DFT results

When the point defect Mo_V in BaV2P2 (I4/mmm) (sublattice concentration 1/10) is calculated with r2SCAN-L, the density of states within about 0.4 eV of the Fermi energy is 0.651 states/eV per atom.

When the (100) face of BaCoRhGe2 (I-4m2) (4.1 Å thin film) is calculated with PBEsol, the density of states within about 0.2 eV of the Fermi energy is 0.698 states/eV per atom.